DFT results

At the PET-OMat-S (machine-learned potential) level, MgHg2Zn2Te5 (I-4m2) shows a softest optical mode frequency at q = 0 (negative if unstable) of 20.72 cm⁻¹.

At the PET-OMat-S (machine-learned potential) level, Lu substituting for Gd (LuGd) in C15 GdNi2 (1-in-8 replacement) shows a ΔE_sub of -0.33 eV.

According to DFT-PBEsol, a neutral K vacancy (6-fold site) in K2N2O5 (P1) (54-atom cell, from the pure elements) has a defect formation enthalpy ΔHf of 3.96 eV.

According to SOGGA, rhombohedral Pb2SeTe (#160) has a ΔEf of -0.36 eV atom⁻¹.

According to r2SCAN+SOC, a neutral Al monovacancy (VAl) (site 1 of 6) in monoclinic Ta2NbNi3Al6 (#8) (36 atoms per supercell) has an electronic density of states near the Fermi level (within about 0.4 eV) of 0.629 states/eV per atom.

At the HSEsol level, Rh substituting for Co (RhCo) in a sheet of AuCoF6 (1-in-4 replacement) shows an electron affinity (EA) of 6.86 eV.

According to DFT-PBEsol, a slab cut parallel to the (001) plane of NiPt (~8 Å thick, outermost Ni replaced by Fe) has a total magnetic moment per atom of 1.15 μB/atom.

At the GFN1-xTB (tight binding) level, Mg substituting for Si (MgSi) (next to 6 Si) in rhombohedral GeSi7 (#166) (1-in-28 replacement) shows an electronic density of states near the Fermi level (within about 0.4 eV) of 0.710 states/eV per atom.

According to PET-OMAD-S (machine-learned potential), orthorhombic In4PAsSb2 (#38) has a compression modulus of 48 GPa.

According to DFT (r2SCAN), a neutral Zr-on-Fe antisite (ZrFe) (next to 4 Fe and 6 Ga) in monoclinic ZrFe5Ga7 (#8) (26 atoms per supercell) has an electronic density of states near the Fermi level (within about 0.4 eV) of 0.462 states/eV per atom, a spin polarization near EF of -16.44 %, a total spin moment per cell of 18.02 Bohr magnetons and a largest atomic spin magnetic moment of 2.636 Bohr magnetons.

At the DFT-PBEsol level, a neutral H interstitial (H_i) in triclinic Pb4Cd3SeTe6 (#2) (28-atom cell, μi = μi(pure element)) shows a defect formation enthalpy ΔHf of 1.09 eV.

According to DFT (r2SCAN), an atomically thin sheet of rhombohedral Ti2PS2 (#166) (1L) (remark: doubtful: it includes the strain energy of another functional's geometry) has a ΔEf of -1.39 eV atom⁻¹.

According to MACE-MPA-0 (machine-learned potential), rhombohedral AgCuZn2 (#166) has a volume per atom of 14.8 Å3/atom.

At the DFT (r2SCAN) level, monoclinic Lu4Te3O4 (#12) shows an optical constant n at 193 nm of 2.112 and an imaginary part of the refractive index at 193 nm of 1.582.

At the DFT (r2SCAN) level, Nb substituting for Ti (NbTi) in hexagonal TiIr3 (#194) (1-in-6 replacement) shows a ΔE_sub of 0.20 eV.

According to r2SCAN+D3(BJ), orthorhombic BiSbS2I2 (#31) has a hole conductivity effective mass (directional harmonic mean) of 0.656 mₑ.

According to DFT-PBEsol, LaPtAs (P-6m2) (remark: without LO-TO splitting) has a maximum zone-center phonon frequency (no LO-TO splitting) of 204 cm⁻¹.

At the hybrid DFT (HSE06) level, orthorhombic Li3BrI2 (#44) shows a calculated minimum direct energy gap of 5.309 eV.

According to DFT-PBEsol, Hf substituting for La (site 4 of 4) in La4Au3Ag (Pm) (1 in 16) has an electronic density of states near the Fermi level (within about 0.4 eV) of 0.890 states/eV per atom.

At the PBEsol+U level, hexagonal americium trichloride (#176) shows a largest atomic spin magnetic moment of 6.125 Bohr magnetons.

According to DFT-PBEsol, triclinic InGa2NAs2 (#1) has a lattice parameter along the a axis of 3.784 angstrom, a b-axis lattice constant of 5.375 angstrom, a c-axis lattice parameter of 6.653 angstrom, a theoretical density of 5.859 g cm⁻³, an average distance from each atom to its closest neighbor of 2.176 angstrom and a mean nearest-neighbour (NN) separation for gallium of 2.032 angstrom.

At the DFT (r2SCAN) level, Mg substituting for Ti (site 1 of 2) in TiAl3 (I4/mmm) (12.5% Mg) shows a lattice parameter along the a axis of 3.865 angstrom, a c-axis lattice parameter of 33.81 angstrom, an average bond length at the dopant site (12 nearest neighbors) of 2.842 angstrom and a per-atom volume change ΔV/V0 of 1.230 %.

At the MACE-MPA-0 (machine-learned potential) level, a neutral Ag-on-Te antisite in Sc6AgTe2 (P-62m) (27-atom cell, from the pure elements) shows a defect formation enthalpy ΔHf of 2.25 eV.

According to PET-OMat-S (machine-learned potential), Cu5Sn (Cmmm) has a volume per atom of 13.6 Å3/atom.